DFT results

Rb3K2CuAsP in R3m
functional: r2SCAN meta-GGA
V/N: 31.8 Å3/atom

Sr4As2ClBr in P-1, P-1 order
functional: HSE06 hybrid DFT
density ρ: 3.929 g/cm³
mean nearest-neighbour (NN) spacing: 3.121 Å
a-axis lattice constant: 8.992 Å
lattice parameter b: 8.991 Å
length of lattice vector c: 11.93 Å

Ba2HgSbBi in Cmc2_1, -0.75% biaxial strain in the (001) plane
functional: SevenNet-l3i5 (machine-learned potential)
strain energy: 0.499 meV per atom
avg. in-plane stress (+ = tension): -0.263 GPa

ScPtAgAl in F-43m
functional: MACE-MPA-0 (machine-learned potential)
lowest zone-centre optic mode frequency (negative when imaginary): 69.15 cm⁻¹